{"formula": "Ti3VRu4", "sg": "Pmmm, No. 47", "xc": "r2SCAN", "maximum ρλ over the transport axes [×10⁻¹⁶ Ω m²]": 34.0}
{"formula": "C3H5N2NaO4S", "sg": "P2_1/c, No. 14", "xc": "r²SCAN+rVV10", "Pugh's ratio B/G": 1.96, "longitudinal elastic wave velocity (v_l) [km/s]": 4.60, "v_t [km/s]": 2.53, "Debye-averaged speed of sound [km/s]": 2.82, "T_D [K]": 391, "lower limit of lattice thermal conductivity [W/m-K]": 1.2}
{"formula": "Ba3La7Cr7Ti3O30", "sg": "P1, No. 1", "xc": "r²SCAN+U", "modulus of elasticity in shear [GPa]": 99.7, "Young's modulus (Y) [GPa]": 254, "negative ratio of transverse to axial strain": 0.27, "crystal density [g/cc]": 6.53, "modulus of hydrostatic compression [GPa]": 186, "Ranganathan–Ostoja-Starzewski anisotropy index": 0.09}
{"formula": "Rb3Zn2NiF9", "sg": "P-3m1, No. 164", "xc": "r²SCAN+U", "absolute value of the nuclear quadrupole coupling constant of nickel [MHz]": 0.037, "maximum nickel nuclear quadrupole resonance (NQR) frequency [MHz]": 0.019}
{"formula": "Ag2GaAl", "sg": "Pmm2, No. 25", "xc": "r2SCAN", "elastic stiffness C44 [GPa]": 42.9, "elastic stiffness C55 [GPa]": 33.3, "elastic stiffness C66 [GPa]": 27.9}
{"formula": "CuRhF5", "sg": "C2/c", "xc": "r²SCAN+U+rVV10", "spontaneous magnetization [T]": 0.13}
{"formula": "Na3MgRu2O6", "sg": "P-1, No. 2", "xc": "r²SCAN shifted to the HSE06 gap", "theoretical absorption threshold measured from the band-gap energy [eV]": 0.04, "absorption threshold for vertical transitions at α = 10 μm⁻¹ [eV]": 1.60, "absorption coefficient at 589 nm from direct transitions [per μm]": 24, "ideal PCE at 0.5 μm absorber thickness (direct transitions only) [%]": 31.7}
{"formula": "TiSnO4", "sg": "I4_1md, No. 109", "xc": "r2SCAN", "electron effective mass m* [m0]": 1.10}
{"formula": "Ba2OS", "sg": "Pmn2_1, No. 31", "xc": "r²SCAN + spin-orbit coupling", "spin-splitting energy ΔE (VB) [meV]": 0.00, "valence-band spin-splitting constant [eV Å]": 0.09, "conduction band spin-splitting energy [meV]": 0.00}
{"formula": "Sc2PdSi3", "sg": "Fmmm", "xc": "r2SCAN", "Fermi-level density of states [per eV per atom]": 0.45}
{"formula": "TaV4Fe5", "sg": "P4/mmm, No. 123", "xc": "r2SCAN", "electron occupation of the 5d subshell per tantalum atom": 4.1, "normalized first moment of the occupied Ta 5d projected density of states about E_F [eV]": -2.60, "electron occupation of the 3d subshell per vanadium atom": 3.9, "normalized first moment of the occupied V 3d projected density of states about E_F [eV]": -2.37, "electron occupation of the 3d subshell per iron atom": 6.7, "normalized first moment of the occupied Fe 3d projected density of states about E_F [eV]": -2.85}
{"formula": "Ag7Au3Sn", "sg": "P3m1", "xc": "r2SCAN", "Bader partial charge averaged over Ag sites [e]": 0.04, "Bader partial charge averaged over Au sites [e]": -0.26, "Bader partial charge averaged over Sn sites [e]": 0.50}
{"formula": "Y3Au2Ga4", "sg": "C2/m, No. 12", "xc": "r2SCAN", "Fermi-level density of states [per eV per atom]": 0.32}
{"formula": "LiBa2Ag3Sb4", "sg": "P-4m2, No. 115", "xc": "r²SCAN+rVV10", "electron occupation of the 5p subshell per barium atom": 6.0, "normalized first moment of the occupied Ba 5p projected density of states about E_F [eV]": -13.61, "electron occupation of the 4d subshell per silver atom": 9.8, "normalized first moment of the occupied Ag 4d projected density of states about E_F [eV]": -4.86, "electron occupation of the 5s subshell per antimony atom": 1.8, "normalized first moment of the occupied Sb 5s projected density of states about E_F [eV]": -9.07}
{"formula": "CaMg3Ga2", "sg": "Immm, No. 71", "xc": "r2SCAN", "Bader partial charge averaged over Ca sites [e]": 1.31, "Bader partial charge averaged over Mg sites [e]": 1.34, "Bader partial charge averaged over Ga sites [e]": -2.66}
{"formula": "VAu8", "sg": "I4/mmm, No. 139", "xc": "r2SCAN", "vanadium 3d density of states at the Fermi energy per eV per vanadium atom": 1.67, "gold 5d density of states at the Fermi energy per eV per gold atom": 0.13}
{"formula": "PtAu3Zn8", "sg": "Fmmm, No. 69", "xc": "r2SCAN", "Bader partial charge averaged over Pt sites [e]": -1.08, "Bader partial charge averaged over Au sites [e]": -0.88, "Bader partial charge averaged over Zn sites [e]": 0.46}
{"formula": "Sr3(SeO3)2I2", "sg": "C2, No. 5", "xc": "HSE06", "theoretical E_g (direct) [eV]": 5.31, "theoretical electronic band gap E_g with SOC included [eV]": 5.02, "theoretical lowest direct energy gap with spin–orbit effects [eV]": 5.15}
{"formula": "BaGa4O7", "sg": "C2/c, No. 15", "xc": "r2SCAN", "electron occupation of the 5p subshell per barium atom": 5.9, "normalized first moment of the occupied Ba 5p projected density of states about the VBM [eV]": -10.20, "electron occupation of the 4s subshell per gallium atom": 0.5, "normalized first moment of the occupied Ga 4s projected density of states about the VBM [eV]": -5.72, "electron occupation of the 4p subshell per gallium atom": 0.8, "normalized first moment of the occupied Ga 4p projected density of states about the VBM [eV]": -3.31}
{"formula": "NaInOS", "sg": "Pmc2_1, No. 26", "xc": "r2SCAN", "electron DOS effective mass [m0]": 0.31, "N_C (300 K) [cm⁻³]": 4.4e+18, "energy separation between the two lowest conduction bands [eV]": 2.10, "hole mass [m0]": 2.0, "hole density-of-states effective mass [m0]": 3.6, "effective density of states at the valence band edge at 300 K [cm⁻³]": 1.7e+20}
{"formula": "Ca6Si2O", "sg": "Fm-3m, No. 225", "xc": "r2SCAN", "Bader partial charge averaged over Ca sites [e]": 1.28, "Bader partial charge averaged over Si sites [e]": -2.59, "Bader partial charge averaged over O sites [e]": -1.55}
{"formula": "Mg2Rh3As", "sg": "R-3m, No. 166", "xc": "r2SCAN", "cell volume per atom [Å3/atom]": 15.8}
{"formula": "Na2CaUSe4", "sg": "P2/m, No. 10", "xc": "r²SCAN+rVV10", "cell volume per atom [Å3/atom]": 25.8}
{"formula": "GdBiBr6", "sg": "C2, No. 5", "xc": "r²SCAN+rVV10 shifted to the HSE06 gap", "long-wavelength index of refraction": 2.00, "high-frequency dielectric constant ε_∞": 4.01, "n(589 nm)": 2.07, "Δn(λ → ∞)": 0.046, "birefringence value (Δn) at λ = 589 nm": 0.052, "Abbe no.": 22}
{"formula": "C12H16N2O5S", "sg": "P-1, No. 2", "xc": "r²SCAN+rVV10 shifted to the HSE06 gap", "refractive index for 589 nm light polarised at an angle of 41° to the a-axis": 1.53, "refractive index for 589 nm light polarised at an angle of 49° to the a-axis": 1.76, "refractive index n for 589 nm light polarised at 21° to the c axis": 1.84}
{"formula": "Zr3RhPd2Zn3", "sg": "P-62m, No. 189", "xc": "r2SCAN", "zirconium 4d density of states at the Fermi energy per eV per zirconium atom": 1.12, "rhodium 4d density of states at the Fermi energy per eV per rhodium atom": 0.39, "palladium 4d density of states at the Fermi energy per eV per palladium atom": 0.15, "zinc 3d density of states at the Fermi energy per eV per zinc atom": 0.011}
{"formula": "Ti2GaAl", "sg": "P4/mmm, No. 123", "xc": "r2SCAN", "cell volume per atom [Å3/atom]": 15.8}
{"formula": "Y2Ti4In3C3", "sg": "C2/c", "xc": "r2SCAN", "Bader partial charge averaged over Y sites [e]": 1.69, "Bader partial charge averaged over Ti sites [e]": 1.47, "Bader partial charge averaged over In sites [e]": -0.97, "Bader partial charge averaged over C sites [e]": -2.12}
{"formula": "LuAlO3", "sg": "I4/mcm, No. 140", "xc": "r2SCAN", "cell volume per atom [Å3/atom]": 9.8}
{"formula": "Cu6AuGa2", "sg": "Immm, No. 71", "xc": "r2SCAN", "d_NN(Cu–Cu) [Å]": 2.44, "NN Cu–Ga separation [Å]": 2.46, "NN Cu–Au separation [Å]": 2.58}
{"formula": "KAgF5", "sg": "C2/m, No. 12", "xc": "r2SCAN", "plasma frequency ω_p [eV]": 2.83, "root-mean-square Fermi velocity [×10⁵ m/s]": 7.82, "bulk resistivity × electron mean free path [×10⁻¹⁶ Ω m²]": 47.9, "ħω_p,min [eV]": 0.07, "maximum plasma frequency [eV]": 4.89, "best-axis ρλ [×10⁻¹⁶ Ω m²]": 16.0}
{"formula": "MgAg2", "sg": "Cmcm, No. 63", "xc": "r2SCAN", "elastic stiffness C11 [GPa]": 106, "elastic stiffness C12 [GPa]": 86.2, "elastic stiffness C13 [GPa]": 53.4, "elastic stiffness C22 [GPa]": 119, "elastic stiffness C23 [GPa]": 40.1, "elastic stiffness C33 [GPa]": 146}